Within r²SCAN+rVV10, Cu3HfTe3I (space group R3m) is found to have a bulk elastic modulus of 31 GPa.
La2Cu2O5 (space group Pnma) (double counting: fixed, kelvin: 600) was studied in r²SCAN+DMFT at 600 K with a fixed double counting, where its magnetic-ion character at the poorer band edge in DMFT, set to 0 if gapless or if a wide band determines the gap equals 0.00 %.
Within r²SCAN+rVV10, In4Te2S (space group R-3m) is found to have a ρ_calc of 6.41 g/cm3, a ΔE vs. competing phases of 76 meV/atom, a cohesive energy per atom of 3.04 eV atom⁻¹ and a density of states at the Fermi energy of 0.48 per eV per atom.
ordered Hf0.5Zr0.5Al3 (space group P4/mmm) was studied in GGA-PBEsol, where its net magnetization equals 0.00 μB per atom.
Within Ziman's formula (on r²SCAN's electron-phonon coupling, with PBEsol's spin-orbit correction), Hf2CN (space group Fd-3m) (spin-orbit: if heavy) is found to have a (1/ρ)(dρ/dT) of the phonon-limited resistivity at 300 K in r2SCAN with any SOC correction of 0.458 % per K.
Mg6(NO3)(OH)7F4 (space group P21) was studied in r²SCAN+rVV10, where its shear modulus of elasticity equals 22 GPa and its Young modulus equals 56 GPa.
Be5ZnAs2Se3 (space group I-4m2) was studied in TASK, where its theoretical Eg,dir^TASK − Eg,fund^TASK equals 0.52 eV.
Within r²SCAN, Ni10Si3O16 (space group R-3m) is found to have a shear modulus of elasticity of 104 GPa and a Young modulus of 267 GPa.